Relaxed structures from a DFT study of Ru (P63/mmc); in shear on (11-22) along [-1-123]

They can include metastable forms, forms that only their symmetry keeps from distorting, and reference structures, such as a clean host or a free molecule. Many lattices were held, and may come from another functional.

The crystal (Ru), relaxed in r2SCAN with its shear strain held at 1.4% and its other strains free:
{"group": "C2/c", "cell": {"a": 2.687, "b": 4.685, "c": 4.285, "beta": 90.4}, "sites": [["Ru", "4e", 0, 0.3336, 0.25]]}

The crystal (Ru), relaxed in r2SCAN with its shear strain held at 3.5% and its other strains free:
{"group": "C2/c", "cell": {"a": 2.664, "b": 4.686, "c": 4.323, "beta": 91.07}, "sites": [["Ru", "4e", 0, 0.3341, 0.75]]}

The crystal (Ru), relaxed in r2SCAN with its shear strain held at 7% and its other strains free:
{"group": "C2/c", "cell": {"a": 2.63, "b": 4.688, "c": 4.387, "beta": 92.4}, "sites": [["Ru", "4e", 0, 0.3351, 0.75]]}

The crystal (Ru), relaxed in r2SCAN with its shear strain held at 10.5% and its other strains free:
{"group": "C2/c", "cell": {"a": 2.605, "b": 4.69, "c": 4.451, "beta": 94.01}, "sites": [["Ru", "4e", 0, 0.3371, 0.75]]}

The crystal (Ru), relaxed in r2SCAN with its shear strain held at 14% and its other strains free:
{"group": "C2/c", "cell": {"a": 2.59, "b": 4.692, "c": 4.511, "beta": 96.02}, "sites": [["Ru", "4e", 0, 0.3411, 0.25]]}

The crystal (Ru), relaxed in r2SCAN with its shear strain held at 17.5% and its other strains free:
{"group": "C2/c", "cell": {"a": 2.59, "b": 4.69, "c": 4.565, "beta": 98.62}, "sites": [["Ru", "4e", 0, 0.3483, 0.25]]}

The crystal (Ru), relaxed in r2SCAN with its shear strain held at 12.25% and its other strains free:
{"group": "C2/c", "cell": {"a": 2.596, "b": 4.691, "c": 4.481, "beta": 94.99}, "sites": [["Ru", "4e", 0, 0.339, 0.75]]}

The crystal (Ru), relaxed in r2SCAN with its shear strain held at 16.32% and its other strains free:
{"group": "C2/c", "cell": {"a": 2.588, "b": 4.692, "c": 4.547, "beta": 97.7}, "sites": [["Ru", "4e", 0, 0.3454, 0.75]]}

The crystal (Ru), relaxed in r2SCAN with its shear strain held at 15.14% and its other strains free:
{"group": "C2/c", "cell": {"a": 2.588, "b": 4.692, "c": 4.529, "beta": 96.84}, "sites": [["Ru", "4e", 0, 0.3432, 0.75]]}

The crystal (Ru), relaxed in PBEsol with its shear strain held at 1.4% and its other strains free:
{"group": "C2/c", "cell": {"a": 2.675, "b": 4.664, "c": 4.272, "beta": 90.4}, "sites": [["Ru", "4e", 0, 0.3336, 0.75]]}

The crystal (Ru), relaxed in PBEsol with its shear strain held at 3.5% and its other strains free:
{"group": "C2/c", "cell": {"a": 2.652, "b": 4.665, "c": 4.31, "beta": 91.08}, "sites": [["Ru", "4e", 0, 0.3341, 0.25]]}

The crystal (Ru), relaxed in PBEsol with its shear strain held at 7% and its other strains free:
{"group": "C2/c", "cell": {"a": 2.619, "b": 4.666, "c": 4.374, "beta": 92.41}, "sites": [["Ru", "4e", 0, 0.3349, 0.75]]}

The crystal (Ru), relaxed in PBEsol with its shear strain held at 10.5% and its other strains free:
{"group": "C2/c", "cell": {"a": 2.593, "b": 4.668, "c": 4.438, "beta": 94.01}, "sites": [["Ru", "4e", 0, 0.337, 0.25]]}

The crystal (Ru), relaxed in PBEsol with its shear strain held at 14% and its other strains free:
{"group": "C2/c", "cell": {"a": 2.578, "b": 4.67, "c": 4.497, "beta": 96.02}, "sites": [["Ru", "4e", 0, 0.3411, 0.75]]}

The crystal (Ru), relaxed in PBEsol with its shear strain held at 17.5% and its other strains free:
{"group": "C2/c", "cell": {"a": 2.577, "b": 4.669, "c": 4.551, "beta": 98.56}, "sites": [["Ru", "4e", 0, 0.348, 0.25]]}

The crystal (Ru), relaxed in PBEsol with its shear strain held at 12.25% and its other strains free:
{"group": "C2/c", "cell": {"a": 2.585, "b": 4.669, "c": 4.467, "beta": 94.99}, "sites": [["Ru", "4e", 0, 0.339, 0.25]]}

The crystal (Ru), relaxed in PBEsol with its shear strain held at 15.19% and its other strains free:
{"group": "C2/c", "cell": {"a": 2.576, "b": 4.671, "c": 4.515, "beta": 96.86}, "sites": [["Ru", "4e", 0, 0.3433, 0.75]]}

The crystal (Ru), relaxed in RPBE with its shear strain held at 1.4% and its other strains free:
{"group": "C2/c", "cell": {"a": 2.718, "b": 4.738, "c": 4.336, "beta": 90.4}, "sites": [["Ru", "4e", 0, 0.3336, 0.25]]}

The crystal (Ru), relaxed in RPBE with its shear strain held at 3.5% and its other strains free:
{"group": "C2/c", "cell": {"a": 2.694, "b": 4.74, "c": 4.375, "beta": 91.07}, "sites": [["Ru", "4e", 0, 0.334, 0.75]]}

The crystal (Ru), relaxed in RPBE with its shear strain held at 7% and its other strains free:
{"group": "C2/c", "cell": {"a": 2.661, "b": 4.741, "c": 4.44, "beta": 92.4}, "sites": [["Ru", "4e", 0, 0.3349, 0.75]]}

The crystal (Ru), relaxed in RPBE with its shear strain held at 10.5% and its other strains free:
{"group": "C2/c", "cell": {"a": 2.635, "b": 4.743, "c": 4.505, "beta": 94.02}, "sites": [["Ru", "4e", 0, 0.3369, 0.75]]}

The crystal (Ru), relaxed in RPBE with its shear strain held at 14% and its other strains free:
{"group": "C2/c", "cell": {"a": 2.62, "b": 4.745, "c": 4.566, "beta": 96.04}, "sites": [["Ru", "4e", 0, 0.3411, 0.75]]}

The crystal (Ru), relaxed in RPBE with its shear strain held at 17.5% and its other strains free:
{"group": "C2/c", "cell": {"a": 2.62, "b": 4.744, "c": 4.621, "beta": 98.62}, "sites": [["Ru", "4e", 0, 0.3482, 0.25]]}

The crystal (Ru), relaxed in RPBE with its shear strain held at 12.25% and its other strains free:
{"group": "C2/c", "cell": {"a": 2.627, "b": 4.744, "c": 4.536, "beta": 95.01}, "sites": [["Ru", "4e", 0, 0.339, 0.75]]}

The crystal (Ru), relaxed in RPBE with its shear strain held at 16.29% and its other strains free:
{"group": "C2/c", "cell": {"a": 2.619, "b": 4.745, "c": 4.602, "beta": 97.7}, "sites": [["Ru", "4e", 0, 0.3454, 0.75]]}

The crystal (Ru), relaxed in RPBE with its shear strain held at 15.08% and its other strains free:
{"group": "C2/c", "cell": {"a": 2.619, "b": 4.745, "c": 4.583, "beta": 96.82}, "sites": [["Ru", "4e", 0, 0.3431, 0.25]]}
